DFT results

Within r2SCAN on HSE06 geometries, the Hf_Al–Mg_Al center in wurtzite AlN [P6₃mc, no. 186] (charge +1, spin 1/2, about Cs symmetry, nucleus: N with 4 Al at 1.89 to 1.90 Å, 2.89 Å from the atom with the most spin) is found to have a CQ(¹⁴N) of 0.45 MHz and a spin-up minus spin-down electron count in the atom's Voronoi cell of 0.068 electrons.